| formula | space group | system | theory | remark | result |
|---|---|---|---|---|---|
| InGa3N2As2 | Pm | neutral As interstitial, 32-atom cell | DFT-HSE06 | - | density of states within about 0.4 eV of the Fermi level 0.123 states/eV per atom |
| Zn₇Pt | Fm3̄m | Pt-site Pd, 12.5% Pd | DFT-PBEsol | doubtful | density of states within about 0.4 eV of the Fermi level 0.240 states/eV per atom |
| NiAs-type SnAu | - | Au-site Ga, 6.25% Ga | DFT-r2SCAN | - | density of states within about 0.4 eV of the Fermi level 0.357 states/eV per atom |
| Fe₂RuCaBa₂O₉ | P3̄m1 | - | DFT-r2SCAN | - | density of states within about 0.4 eV of the Fermi level 0.174 states/eV per atom; spin polarisation near the Fermi level 17.64 %; largest spin moment on one atom 3.604 μB |
| Fe₃Si | P6₃/mmc | Si-site In, 25% In | DFT-PBEsol | - | density of states within about 0.4 eV of the Fermi level 0.910 states/eV per atom; spin polarisation near the Fermi level -18.75 %; net spin moment of the cell 24.14 μB; largest spin moment on one atom 2.083 μB |
| Al₄Cu₄La₃ | I4̄2m | - | DFT (LDA) | - | density of states within about 0.4 eV of the Fermi level 0.577 states/eV per atom |
| ZnCuHf | P31m | Zn-site In, 1 in 9 | DFT (LDA) | - | density of states within about 0.4 eV of the Fermi level 0.606 states/eV per atom |
| InWO₄ | P2₁/c | O-site S (2-fold site), 1 in 16 | r2SCAN+D3(BJ)-ATM | - | density of states within about 0.4 eV of the Fermi level 0.338 states/eV per atom |
| MoZrTi₂Te₈ | - | neutral Te-site vacancy (next to 2 Ti and 1 Zr) in a sheet, 24-atom cell | DFT-PBEsol | not the ground state | density of states within about 0.4 eV of the Fermi level 0.522 states/eV per atom; spin polarisation near the Fermi level 1.43 %; net spin moment of the cell 0.187 μB; largest spin moment on one atom 0.057 μB |
| D024 TiPd3 | P63/mmc | Co substituting for Pd (site 1 of 2), 1 in 36 | DFT-r2SCAN | - | density of states within about 0.4 eV of the Fermi level 0.346 states/eV per atom |
| Zr2Ta3C5 | I4/mmm | neutral C vacancy (next to 6 Ta), 50-atom cell | BEEF-vdW | - | density of states within about 0.4 eV of the Fermi level 0.280 states/eV per atom |
| IrLiF₆ | R3̄ | Li-site Mg, 1 in 4 | DFT (LDA) | - | density of states within about 0.4 eV of the Fermi level 0.564 states/eV per atom; spin polarisation near the Fermi level -68.15 %; net spin moment of the cell 6.831 μB; largest spin moment on one atom 1.119 μB |